DFT results

Mo (110), bare, reaction [C4H7O]* + HfCl4 → Cl* + [C4H7O]HfCl3* at a full inhibitor layer of butanal (bound by butanal → C4H7O* + ½ H2; 5.9 per nm²), less one molecule per cell,, lateral cell area: 1.54 nm² by rev-vdW-DF2//r²SCAN+rVV10 (remark: not checked against measurements; includes a rearrangement of the surface) → reaction energy with the products still adsorbed, referenced to the separated reactants -0.38 eV
Sb-doped tetragonal (P42/nmc) Hf0.5Zr0.5O2 with Sb on 12.5% of cation sites and compensating vacancies on 3.12% of O sites, cell and ions relaxed to zero stress, single Hf14Zr14Sb4O62 SQS cell by DFT-r2SCAN (remark: not checked against measurements; the tetragonal cell is distorted, and is tetragonal only on average) → calculated electronic band gap (counting any defect levels) 3.08 eV
reactant complex of the gas-phase ligand exchange Si(CH3)3(N(CH3)2) + BH3 → SiH(CH3)2(N(CH3)2) + BH2CH3, singlet state by r²SCAN-D4//ωB97X-D3(BJ) (remark: not checked against measurements) → relative enthalpy at 298 K (vs. separated reactants) -145.0 kJ mol⁻¹
gas-phase dissociative electron attachment e⁻ + AlMe2(OSiH3) → AlMe(OSiH3)⁻ + CH3 by r²SCAN-D4//ωB97X-D3(BJ) (remark: not checked against measurements) → thermodynamic threshold (T = 0 K) 2.16 eV
a-InGaZnO4 obtained at a quenching rate of 270 K ps⁻¹, Zn atom (neighbours O at 1.90, 2.00 and 2.04 Å; H at 1.66 Å; nearest metal Ga at 2.80 Å; 1.66 Å from the defect) at an O vacancy holding one H (charge -1; as H on metal; the missing O was bonded to 1 In and 3 Zn; nearest metals In at 1.6 Å, In at 1.8 Å, Zn at 2.0 Å, Zn at 3.6 Å and In at 3.9 Å) by DFT-r2SCAN (remark: not checked against measurements; a learned potential made the glass; metals trap two of the electrons, and in HSE06 such forms are almost never as stable as charge +1; includes a lasting rearrangement of the glass; without the cell's charged background, about 0.2 eV higher per unit of positive charge; with the core hole its sign may differ) → initial-state Zn 1s binding energy relative to the average for zinc in the defect-free film 0.79 eV, Zn 1s binding energy shift in the initial-state approximation, relative to the same atom without the defect 0.54 eV
gas-phase fragmentation of the Zr(O)H⁻ anion to H⁻ and neutral ZrO by ωB97M-V//ωB97X-D3(BJ) (remark: not checked against measurements; a ground state's spin is unsure; spin-contaminated) → ΔE of dissociation at 0 K 3.19 eV
HfO2(-111) (monoclinic, hydroxylated, 2.3 terminal OH nm⁻² + 2.3 bridging OH nm⁻²), surface O atom (bonded to 3 Hf, and to Hf of the adsorbate; 1.0 Å below the adsorbate-free surface's top heavy atom) beside the adsorbed product of the step O-H* + O-Hf(NEtMe)3* → (O)2Hf(NEtMe)2* + HNEtMe (earlier: Hf(NEtMe)4 binds at O-H and loses NEtMe as HNEtMe), surface coverage 0.76 nm⁻² by HSE06 ΔSCF on r²SCAN+rVV10 geometries (remark: its lab check passed, but had no case like this; the product may have lower forms) → O 1s core-level binding energy (CLBE, from the surface's pre-adsorption vacuum level, aligned to one measured peak) 535.28 eV, O 1s chemical shift referenced to the substrate's own O 1s line 0.08 eV
amorphous In-Ga-O with In:Ga = 3:1, In atom (with a share of the trapped electrons; neighbours O at 2.14, 2.17, 2.19 and 2.22 Å; nearest metal In at 2.71 Å; 3.7 Å from the defect) at an O vacancy holding one H (charge -1; as H on metal; the missing O was bonded to 2 In and 2 Ga; nearest metals Ga at 2.0 Å, In at 2.2 Å, In at 2.4 Å, Ga at 2.5 Å and Ga at 3.3 Å) by HSE06 ΔSCF on r²SCAN geometries (remark: not checked against measurements; a learned potential made the glass; it may ionize in a larger cell; metals trap two of the electrons, and in HSE06 such forms are almost never as stable as charge +1; includes a lasting rearrangement of the glass; without the cell's charged background, about 0.2 eV higher per unit of positive charge) → In 3d XPS binding energy shift vs. the mean over In atoms in the defect-free film -0.62 eV
a-In–Ga–Zn–O with cation ratio In:Ga:Zn = 1:1:2, O atom (bonded to 2 In and 1 Zn; 3.20 Å from the defect) at an O vacancy (charge 0; the missing O was bonded to 2 In and 2 Zn; nearest metals Zn at 1.7 Å, In at 1.7 Å, In at 2.3 Å, Zn at 3.0 Å and Ga at 3.5 Å) by DFT-r2SCAN (remark: not checked against measurements; a learned potential made the glass; the structure isn't a minimum in HSE06; with the core hole its sign may differ) → initial-state O 1s binding energy relative to the average for oxygen in the defect-free film -0.75 eV, O 1s binding energy shift in the initial-state approximation, relative to the same atom without the defect -0.14 eV
substitutional S (Si site) at the (011) twin boundary of NiSi in the MnP structure, 1.51 solutes per nm² of boundary by RPBE (remark: not checked against measurements) → segregation energy at the most favourable site relative to the corresponding bulk NiSi site, negative if bound -0.18 eV
Ag [No. 225], In-Rh pair (In on Ag's site and Rh on Ag's site), 108-site supercell, pair separation 2.74 Å, lattice-site separation 2.90 Å, 4 common host neighbors by DFT-r2SCAN → minimum Rh-Ag distance 2.87 Å, off-centre shift of rhodium relative to its lattice site 0.04 Å
La/Al co-doped SrTiO3 perovskite (1 La replacing Sr and 1 Al replacing Ti per 4 f.u.), minimum-energy configuration among those tried, (001) film, biaxial strain ε_∥ = +3%, SG P1, a_pc ≤ b_pc by DFT (LDA) (remark: not checked against measurements; for one orientation of the dopants) → lattice parameter along the a axis 3.940 Å, b 3.940 Å, c 3.751 Å, V_f.u. 58.24 Å^3, average cation–anion–cation bond angle between linked octahedra 167.4 deg
C54 TiSi2(001) / about 10 Å of melt-quenched TiN / C54 TiSi2(001) junction, the lowest in energy of 3 small samples, listed from the bottom up, close-packed rows parallel, with a the shortest axis and c the longest by LAK + Landauer transport (remark: the same calculation in r2SCAN missed its lab check on sharp joins of pure metals; a learned potential made the glass) → specific resistance 5.86 fΩ m², 1 − T̄ (T̄ = mean electron transmission probability) 76.1 %, Landauer conductance per unit cross-sectional area 0.1297 ×10¹⁵ S/m²
reaction Rh(CH2CHCH2)2(CH2CCH2)* → Rh(CH2CHCH2)2* + CH2CCH2* on Si-terminated MnP-type RhSi(011) (axes b < a < c) by r²SCAN+rVV10//rev-vdW-DF2 (remark: the same calculation in rev-vdW-DF2 missed its lab check) → forward barrier E_a,fwd, referenced to the adsorbed reactant 0.71 eV
the aqueous oxidation of the Si-Si bond of Si(BH3⁻)(SiH3)(OH)-SiH3 (a cluster model of silicon with boron) by HO2⁻, 3 further explicit waters, etchant at 1 mol/L, multistep oxidation by r²SCAN-D4/SMD//B3LYP-D4 (remark: this method missed its lab check; continuum solvation is poor at so high a charge) → ΔG(separated reactants → reactant complex) at 25 °C 9.4 kJ mol⁻¹, free energy of the Si–O bond-forming transition state TS1 relative to the isolated reactants at 25 °C 33.7 kJ mol⁻¹, Gibbs energy of the uncleaved intermediate referenced to infinitely separated reactants at 25 °C 28.7 kJ mol⁻¹, relative free energy ΔG of transition state 2 (Si–O formation with rupture of Si–Si and O–O) at 25 °C with the separated reactants taken as zero 22.6 kJ mol⁻¹, free energy of the product complex with respect to the isolated reactants at 25 °C -499.7 kJ mol⁻¹
amorphous Si3N4 with 4.3×10¹⁴ cm⁻² NH2 and 4.3×10¹⁴ cm⁻² NH, inhibitor layer of butylamine (bound by BuNH2 → C4H11N*), lateral cell area: 1.16 nm² by ωB97M-V//r²SCAN+rVV10 (remark: r2SCAN+rVV10 missed its lab check on layers' densities and losses; another form might fill its gaps; one patch of a glass that a learned potential made; sensitive to the site; the slab has a lower form) → ΔE_rxn per added molecule, 0.9 → 1.7 nm⁻² -0.68 eV, ΔE_rxn per added molecule, 1.7 → 2.6 nm⁻² 0.38 eV
the gas-phase reaction Ru(chd)(CO)2 + Si(OOH)(OSiH3)3 → RuH(OOSi(OSiH3)3)(chd)(CO)2, second reactant: a molecular model of a hydroperoxide; surface modeled: silica; chd: 1,3-cyclohexadiene by ωB97X-D3(BJ) → first reactant's Hirshfeld charge on ruthenium 0.30 e, r(H-O) for the reacting bond of reactant 2 0.97 Å, BO_Mayer(H–O) of the reacting bond in reactant 2 0.96
bixbyite In2O3, iron dopant on an indium site, S6 In site, q = 0, 5 unpaired spins, 1×10²⁰ defects/cm³ by r²SCAN + T-matrix and Boltzmann transport (remark: this method missed its lab check; leaves out scattering by the defect's spin or reorientation) → lattice thermal conductivity (LTC) at T = 200 K 22.2 W/mK, lattice thermal conductivity (LTC) at T = 400 K 9.45 W/mK, lattice thermal conductivity (LTC) at T = 600 K 6.26 W/mK
amorphous In-Ga-Zn oxide (In:Ga:Zn = 3:1:2), O atom (of a hydroxyl; neighbours Zn at 2.00 Å (which has 4 O), In at 2.21 Å (5 O), In at 2.27 Å (6 O); H at 0.971 Å; 0.97 Å from the defect) at interstitial H (charge +1; as a hydroxyl; nearest metals Zn at 2.2 Å, Ga at 2.5 Å, In at 2.6 Å, In at 2.9 Å and In at 2.9 Å) by HSE06 ΔSCF on r²SCAN geometries (remark: a learned potential made the glass; without the cell's charged background, about 0.2 eV higher per unit of positive charge) → O 1s XPS binding energy shift vs. the mean over O atoms in the defect-free film 1.68 eV
the gas-phase reaction SiH3OH → SiH2O + H2 by CCSD(T)//PBE0-D3(BJ) (remark: not checked against measurements) → molar reaction enthalpy at 298 K 185.0 kJ mol⁻¹
initially bare Cu(111), after adsorbing 13.7 Cl per nm², reaction Cl(g) → Cl(surface), 0.66 nm² cell by r²SCAN+rVV10 (remark: this method missed its lab check; a rebuilt layer, which a real surface needn't reach) → ΔE_r averaged over coverage from 0 to this value -2.94 eV
S at the (10-12)[1-210] symmetric tilt boundary in hexagonal close-packed Ru, dopant on Ru site, 5.84 dopant atoms/nm² by r²SCAN + Landauer transport (remark: this method missed its lab check on pure metals' clean boundaries; may not be converged) → ΔRA relative to the clean boundary -0.060 fΩ m², specific resistance 0.484 fΩ m², 1 − T̄ (T̄ = mean electron transmission probability) 45.7 %, Landauer conductance per unit cross-sectional area 0.9448 ×10¹⁵ S/m²
surface reaction CH3CH(C)NCHCNCCH2* + O* ⟶ CH3CH(C)NCHCNCCH* + OH* on the Ni(111) slab by r²SCAN+rVV10//rev-vdW-DF2 (remark: the same calculation in rev-vdW-DF2 missed its lab check; its magnetic state may differ from rev-vdW-DF2's) → activation energy relative to the separately adsorbed reactants 0.85 eV
4H-SiC [No. 186], nitrogen dopant on a carbon site adjacent to a fluorine dopant on a carbon site, 4H polytype, charge +1, spin 1/2, on the hexagonal site of C and the quasi-cubic site of C, about C1 symmetry, nucleus: Si with 3 C at 1.86 to 1.90 Å, with the most spin by DFT-HSE06 (remark: this charge is never the stable one) → Voronoi atomic spin population ρ 0.390 electrons, l = 0 projected spin population in the atom's PAW sphere 0.046 electrons, site-projected net spin of p character (PAW sphere) 0.160 electrons, d contribution to the site's PAW-sphere spin magnetisation 0.004 electrons
the reaction HF* → F* + H* on Si-terminated tetragonal MoSi2(112) by RPBE//rev-vdW-DF2 (remark: not checked against measurements) → reaction energy relative to isolated adsorbed species, without coadsorbate interactions -1.92 eV
Si [No. 227], cleavage through a sheet of interstitial He in the (111) plane, He areal density 1.95 nm⁻², i.e. 1 per 4 in-plane primitive cells, uncharged cell, interlayer spacing 2.36 Å at the cut by DFT-r2SCAN (remark: not checked against measurements) → W_sep(with He) − W_sep(pure) per He atom for rigid cleavage -0.60 eV, critical cleavage stress σ_c for rigid separation 21.3 GPa, peak traction change Δσ_max/σ_max,0 relative to the pure crystal -4.3 %
alpha-GeSe [No. 62], chromium interstitial by DD-RSH-CAM (remark: a lower state may be missing; a less sure level; this method missed its lab check on levels) → zero-phonon line for hole capture in charge state +1 0.69 eV
Ba1 F2(110) slab [No. 225], fluorite-type structure, 15.3 Å slab, with a stepped cut in a cell of 4.38 × 12.39 Å by DFT-r2SCAN (remark: may be a surface state) → ionization energy from the highest occupied level 7.02 eV
Ag atom dissolved interstitially in amorphous Cu50Zr50, largest-void insertion with ionic relaxation, mean of the per-site values by DFT-r2SCAN (remark: not checked against measurements; a learned potential made the glass) → dissolution energy relative to bulk Ag 0.51 eV
densified form of amorphous SiO2, one CO2 molecule, site of lowest insertion energy in one supercell, nearest atom of the unperturbed glass 2.53 Å from its center, tightest contact C–O 2.66 Å by r²SCAN on r²SCAN+rVV10 geometries (remark: not checked against measurements; the glass is a bond-switching model) → solution energy (relative to the free gas, negative if bound) 0.17 eV
single Ir adatom at an A-type step on Ir(111) with Mn in every other edge site by transition-state theory on RPBE with PBEsol's prefactor (remark: the same calculation in r2SCAN+rVV10 missed its lab check on barriers; the adatom is metastable, as it's lower once it enters or rearranges the surface; the added element's arrangement is assumed; the prefactor is assumed, and may be tenfold off) → exchange rate per path for step descent at 25 °C 3.4e+09 s⁻¹, exchange rate per path for step descent at 100 °C 1.3e+10 s⁻¹, exchange rate per path for step descent at 250 °C 6.2e+10 s⁻¹
Rh(111) with 4.0 Cl/nm² on the terrace, etch step *RhCl + *Cl → RhCl2(g) (the Rh is an adatom, and takes Cl from the terrace), lateral cell area of 0.99 nm² by r²SCAN+rVV10 (remark: r2SCAN+rVV10's magnetism here may be an artefact) → TS Bader partial charge on the reacting Cl atom -0.45 e